Computed values

Crystal & Space group & Method & Result \\
\hline
MoWVSi6 & Fmm2, orthorhombic & PET-MAD-S 1.6 (machine-learned potential) & formation energy -0.40 eV/atom \\
CdMgS2 & R-3m, rhombohedral & evGW0@PBEsol & theoretical smallest direct gap 3.030 eV \\